Ru(10-10) at a terrace loading of 1.1 Br/nm², etch step *Ru + *Br → RuBr(g) (the Ru is an adatom, and takes Br from the terrace), 0.92 nm² supercell; r²SCAN+rVV10 (remark: its electronic state is in doubt; r2SCAN+rVV10's magnetism here may be an artefact); Bader charge of the reacting Br atom at the transition state: -0.45 e
bare Si<sub>0.5</sub>Ge<sub>0.5</sub>(001)-2×1, band of the Si-H stretch of SiH3 bonded to Si (the lower in wavenumber of 2 such; one mode per cell) at the reacting site after the step Si2H6(g) → Si2H5* + H* (at the two atoms of one dimer (bare Si and bare Si)), 2.5 nm² surface cell; PBEsol (remark: not checked against measurements; the product may have lower forms; rough, from few k-points); per-cell infrared absorption intensity summed over x and y in the surface plane: 220 km/mol